DFT results

triclinic C₁₆H₂₀Cl₂CuN₈O₆ [P-1, no. 2] | r2SCAN+rVV10 | μ_Cu 0.62 Bohr magnetons | μ_Cl 0.08 Bohr magnetons